## ordered Ge0.5Si2.5C in Amm2
GFN1-xTB (tight binding) results
cell volume per atom: 16.5 A^3/atom

## Ta2CoAl3 in R-3m
MACE-MPA-0 (machine-learned potential) results
bulk modulus B: 179 GPa

## CoNi2Zn3 in P4/mmm
DFT-HSE06 results
lowest q = 0 optical phonon frequency ν_opt (minus sign if imaginary): 128.5 1/cm

## WIrO4 in I41md
DFT-r2SCAN results
spin polarization P close to the Fermi level: 83.24 %

## Co2CsP2 in I4/mmm
PET-OMat-S (machine-learned potential) results
heat of formation: -0.59 eV per atom

## InBPSb in Pmm2
HSE12s results
DOS within ~0.2 eV of E_F: 0.176 states/eV per atom

## Mn4ZrTa in F-43m
DFT-HSE06 results
remark: doubtful
lowest q = 0 optical phonon frequency ν_opt (minus sign if imaginary): 94.61 1/cm

## HfMoSi2C4 in P3m1
WC results
DOS within ~0.2 eV of E_F: 0.371 states/eV per atom